Computed values

The reaction [C4H7O2]* + MoCl5 → Cl* + [C4H7O2]MoCl4* at a full inhibitor layer of butanoic acid (bound by nPrCOOH → C4H7O2* + ½ H2; 5.6 per nm²) on clean (100)-oriented TiN surface (1.78 nm² cell, gas at 10 Pa) was studied in transition-state theory on r2SCAN+rVV10 (remark: not checked against measurements; each molecule is taken to wait as the bound ion; from a constrained structure, not a true saddle; the adsorbed precursor is ionized, so this holds only at about one per cell; with estimated vibrations), where its Arrhenius activation energy of the reaction from the adsorbed state at 400 °C equals 3.50 eV, its log10 of the prefactor of the reaction from the adsorbed state in s⁻¹ at 400 °C equals 10.8 and its decadic logarithm of the rate coefficient in s⁻¹ for reaction out of the adsorbed state at 400 °C equals -15.4.